First-principles data

Compound, System, Functional, d(Hf–F) [Å], d(Hf–Cl) [Å], Cl–Hf–F valence angle [deg]
gaseous HfFCl, name: chlorofluorohafnium, ωB97X-D3(BJ), 1.897, 2.325, 141